First-principles data

Crystal	Case	Theory	Remark	d(Si–H) in the adsorbate [Å]
SiHOC(CH$_3$)(CHC(CH$_3$)(O)) on the (110) surface of molybdenum	-	rev-vdW-DF2	-	1.50
SiH$_4$ on Si-terminated C54-TiSi$_2$(111)	-	rev-vdW-DF2	a pose with a barely broken bond is lower; some starts fell apart, so it may be short-lived	1.49
SiHN(C(CH$_3$)(NCH$_3$))(CH$_3$)* on CoSi$_2$(111) (Si-terminated)	-	rev-vdW-DF2	-	1.50
SiH4 adsorbed on Si-terminated tetragonal MoSi2(112) precovered with 4.0 N(CH3)2 per nm²	periodic surface cell of 1.24 square nanometres	rev-vdW-DF2	-	1.49
SiH$_4$/Ir(111) with 3.1 acac nm⁻² preadsorbed	1.61 nm² cell, acac: acetylacetonate	rev-vdW-DF2	a pose with a barely broken bond is lower; an adsorbed state may be short-lived; it may split as it lands; the layer has a lower arrangement that the search missed; the search may have missed a lower arrangement of the layer	1.49
SiHOC(CH$_3$)(CHC(CH$_3$)(O))* on Si-terminated IrSi(011) (b < a < c setting)	-	rev-vdW-DF2	-	1.49